Simulation summary

With r²SCAN, we obtain for La6IrGa2 in Amm2 a bare conduction-electron plasma energy E_p of 2.13 eV, a minimum unscreened ħω_p over polarizations of 1.87 eV, a lowest plasmon energy ħω_pl of 11.56 eV, a localised surface plasmon Q factor (−ε_1/ε_2) for 633 nm light of 0.27, an opaque-surface solar absorptance α_sol of 38 % and a daylight transmittance of a 10 nm film of 24 %.
With r²SCAN, we obtain for YFeRuP2 in I-4m2, no. 119 a nearest-neighbour Fe–P distance of 2.27 angstrom, a nearest-neighbour Ru–P distance of 2.27 angstrom and a nearest-neighbour Y–P distance of 3.04 angstrom.
Calculations on Hf2Pt9Ga in P4/mmm, no. 123 with r²SCAN yield an electron occupation of the 5d subshell per hafnium atom of 2.9, an occupied Hf 5d band centre relative to E_F of -3.99 eV, an electron occupation of the 5d subshell per platinum atom of 8.9, an occupied Pt 5d band centre relative to E_F of -3.65 eV, an electron occupation of the 4s subshell per gallium atom of 1.3 and an occupied Ga 4s band centre relative to E_F of -6.93 eV.
Calculations on Y3RhPd2InSn2 in Amm2, no. 38 with r²SCAN yield an electron occupation of the 4d subshell per yttrium atom of 2.0, an occupied Y 4d band centre relative to E_F of -2.33 eV, an electron occupation of the 4d subshell per rhodium atom of 8.5, an occupied Rh 4d band centre relative to E_F of -2.36 eV, an electron occupation of the 4d subshell per palladium atom of 9.3 and an occupied Pd 4d band centre relative to E_F of -3.38 eV.
Calculations on Pd7In3 in C2/m, no. 12 with r²SCAN yield a g(E_F) of 0.28 per eV per atom.
With r²SCAN, we obtain for ordered ScMg1.5Zn1.5 in R3m, no. 160 a ħω_p of 4.57 eV, an rms Fermi velocity ⟨v_F²⟩^(1/2) of 6.38 ×10⁵ m/s, a bulk resistivity × electron mean free path of 15.4 ×10⁻¹⁶ Ω m², a lowest plasma frequency ω_p of 4.40 eV, a highest plasma frequency ω_p in any direction of 4.65 eV and a ρλ product along the best axis of 15.0 ×10⁻¹⁶ Ω m².
Calculations on ScHf4Zn5 in P4/mmm, no. 123 with r²SCAN yield a calculated VBM–CBM gap of 0.0 eV.
Calculations on PdGa12Al6 in R-3, no. 148 with r²SCAN yield an optical absorption per unit volume of a small spherical particle in water between 400 and 700 nm of 6.7 μm²/μm³ and an optical absorption per unit volume of a small spherical particle in water between 700 and 1350 nm of 1.8 μm²/μm³.
Calculations on HfNb2Ge2 in P4/mbm, no. 127 with r²SCAN yield a density of states at the Fermi energy including spin-orbit interaction of 0.23 per eV per atom.
Calculations on RbMgGaF6 in Imma, no. 74 with r²SCAN yield a m_e*[010] of 0.54 m0, an effective electron mass in the c direction of 0.57 m0 and an electron effective mass along the a axis of 0.57 m0.
Calculations on Rb3FeBr5 in Ibam, no. 72 with r²SCAN+U+rVV10 yield an average volume of rubidium atoms by Bader partitioning of 28.4 Å^3, an average volume of iron atoms by Bader partitioning of 14.2 Å^3 and an average volume of bromine atoms by Bader partitioning of 41.5 Å^3.
Calculations on C13H11BrO5 in P-1, no. 2 with r²SCAN+rVV10 yield a conduction-band effective mass of 2.90 m0.
Calculations on Nb3Pd2Cu in P4/mmm, no. 123 with r²SCAN yield a mean atomic volume of 16 Å^3/atom.
With r²SCAN+rVV10, we obtain for Rb3Sc3US8 in R-3m an in-plane (ab) electron effective mass of 5.8 m0.
Calculations on TlCuFeF6 in C2, no. 5 with r²SCAN+U yield a conduction-band effective mass of 35.00 m0.
Calculations on CaLaTi2O6 in Pc with r²SCAN+U yield a K/μ of 2.11, a longitudinal elastic wave velocity (v_l) of 7.53 km/s, a transverse sound velocity of 4.06 km/s, an average sound velocity of 4.53 km/s, a Debye temperature (Θ_D) of 591 K and a minimal lattice thermal conductivity (k_min) of 1.7 W/mK.